First-principles data

trigonal AlCu2InO4 (P-3m1, trigonal), (11-20) surface, 4.7 Å thick film by PET-MAD-S 1.6 (machine-learned potential) => γ_surf 1.15 J/m^2
RhNiAl2 (P4/mmm) by PBEsol => ΔH_f -0.84 eV per atom